Calculated properties

Calculations on ClF3Li4 in Pm-3m with DFT-LDA (remark: doubtful: the cell and its end members may not have kept one structure) yield a ΔE_mix vs. Fm-3m LiF and Fm-3m LiCl of 186.1 meV atom⁻¹.